Calculated properties

An O atom (bonded to 1 In, 1 Ga and 2 Zn at 1.98 to 2.23 Å) in non-crystalline InGaZnO4 formed by cooling at 3 kelvin per picosecond (defect-free, quenched sample 1) was studied in r2SCAN with semicore states (remark: such values missed their lab check; a learned potential made the glass), where its quadrupole coupling C_Q of ¹⁷O equals -2.30 MHz.